Q: What does r²SCAN give for La4AgAuN (space group Cmcm) (remark: metallic, and in good metals electrons carry most of the heat)?
A: The B/G is 3.25, the longitudinal elastic wave velocity (v_l) is 3.46 km s⁻¹, the sound velocity v_T (shear mode) is 1.61 km s⁻¹, the mean sound velocity v_m is 1.82 km s⁻¹, the Debye temperature is 179 K and the minimum lattice thermal conductivity κ_min is 0.41 W/mK.

Q: What does r²SCAN give for Cu₂EuSi₂ (space group I4/mmm) (remark: metallic, and in good metals electrons carry most of the heat)?
A: The B/G is 1.48, the longitudinal elastic wave velocity (v_l) is 5.33 km s⁻¹, the sound velocity v_T (shear mode) is 3.18 km s⁻¹, the mean sound velocity v_m is 3.51 km s⁻¹, the Debye temperature is 412 K and the minimum lattice thermal conductivity κ_min is 1.0 W/mK.

Q: What does r²SCAN give for GaHf₅Sb₃ (space group P6₃/mcm) (remark: metallic, and in good metals electrons carry most of the heat)?
A: The B/G is 1.74, the longitudinal elastic wave velocity (v_l) is 4.34 km s⁻¹, the sound velocity v_T (shear mode) is 2.48 km s⁻¹, the mean sound velocity v_m is 2.75 km s⁻¹, the Debye temperature is 300 K and the minimum lattice thermal conductivity κ_min is 0.69 W/mK.

Q: What does r²SCAN give for Y9Mg5Pt4 (space group P4/mmm) (remark: metallic, and in good metals electrons carry most of the heat)?
A: The B/G is 2.22, the longitudinal elastic wave velocity (v_l) is 3.91 km s⁻¹, the sound velocity v_T (shear mode) is 2.08 km s⁻¹, the mean sound velocity v_m is 2.32 km s⁻¹, the Debye temperature is 235 K and the minimum lattice thermal conductivity κ_min is 0.52 W/mK.

Task: estimate the r²SCAN result for La2Cu2O2SeS (space group P4mm).
Answer: B/G 2.15, longitudinal elastic wave velocity (v_l) 4.63 km s⁻¹, sound velocity v_T (shear mode) 2.48 km s⁻¹, mean sound velocity v_m 2.77 km s⁻¹, Debye temperature 318 K and minimum lattice thermal conductivity κ_min 0.79 W/mK

Q: What does r²SCAN give for Sc₇CoCl₁₂ (space group R3̄)?
A: The B/G is 1.44, the longitudinal elastic wave velocity (v_l) is 4.42 km s⁻¹, the sound velocity v_T (shear mode) is 2.66 km s⁻¹, the mean sound velocity v_m is 2.94 km s⁻¹, the Debye temperature is 306 K and the minimum lattice thermal conductivity κ_min is 0.66 W/mK.

Task: estimate the r²SCAN result for GaIr₂La₂ (space group Immm) (remark: metallic, and in good metals electrons carry most of the heat).
Answer: B/G 4.11, longitudinal elastic wave velocity (v_l) 3.61 km s⁻¹, sound velocity v_T (shear mode) 1.55 km s⁻¹, mean sound velocity v_m 1.75 km s⁻¹, Debye temperature 185 K and minimum lattice thermal conductivity κ_min 0.47 W/mK

Task: estimate the r²SCAN result for monoclinic strontium chromate.
Answer: B/G 2.14, longitudinal elastic wave velocity (v_l) 5.03 km s⁻¹, sound velocity v_T (shear mode) 2.70 km s⁻¹, mean sound velocity v_m 3.01 km s⁻¹, Debye temperature 369 K and minimum lattice thermal conductivity κ_min 0.98 W/mK

Q: What does r²SCAN give for InCu₆Sc₁₂ (space group Im3̄) (remark: metallic, and in good metals electrons carry most of the heat)?
A: The B/G is 2.06, the longitudinal elastic wave velocity (v_l) is 5.30 km s⁻¹, the sound velocity v_T (shear mode) is 2.88 km s⁻¹, the mean sound velocity v_m is 3.21 km s⁻¹, the Debye temperature is 351 K and the minimum lattice thermal conductivity κ_min is 0.83 W/mK.

Task: estimate the r²SCAN result for Sn₂NiY₆ (space group P6̄2m) (remark: metallic, and in good metals electrons carry most of the heat).
Answer: B/G 2.60, longitudinal elastic wave velocity (v_l) 4.10 km s⁻¹, sound velocity v_T (shear mode) 2.07 km s⁻¹, mean sound velocity v_m 2.32 km s⁻¹, Debye temperature 229 K and minimum lattice thermal conductivity κ_min 0.50 W/mK

Q: What does r²SCAN+rVV10 give for C₁₁H₁₁AgN₂O₃S (space group P1̄)?
A: The B/G is 2.91, the longitudinal elastic wave velocity (v_l) is 3.64 km s⁻¹, the sound velocity v_T (shear mode) is 1.77 km s⁻¹, the mean sound velocity v_m is 1.99 km s⁻¹, the Debye temperature is 277 K and the minimum lattice thermal conductivity κ_min is 0.88 W/mK.

Q: What does r²SCAN give for Ti₃PN₂ (space group P6₃/mmc) (remark: metallic, and in good metals electrons carry most of the heat)?
A: The B/G is 1.72, the longitudinal elastic wave velocity (v_l) is 9.04 km s⁻¹, the sound velocity v_T (shear mode) is 5.18 km s⁻¹, the mean sound velocity v_m is 5.75 km s⁻¹, the Debye temperature is 765 K and the minimum lattice thermal conductivity κ_min is 2.2 W/mK.